Calculated properties

Within r²SCAN+D4, As4Se4 (P2_1/c) is found to have a surface V_Se formation energy of 0.60 eV.

Within r²SCAN+D4, Si2Se (Cmcm) is found to have a surface V_Se formation energy of 2.62 eV.

Within r²SCAN+D4, orthorhombic SiSe2 (Ibam) (element: Se) is found to have a surface V_Se formation energy of 2.55 eV.